DFT results

Crystal & Case & Functional & Remark & Ground-state IAO charge of C [e] \\
\hline
heterostructure of SiO2 on 4H-SiC with (11-20) substrate orientation & C atom (bonded to 3 C at 1.51 to 1.53 Å; 0.5 Å from the defect's centre; 5.7 Å into the 4H-SiC from the interface) at a Si vacancy (charge +2; 5.3 Å into the 4H-SiC from the interface) in a stack & HSE06 hybrid DFT & one small model of the interface; atoms move off their sites & 0.17 \\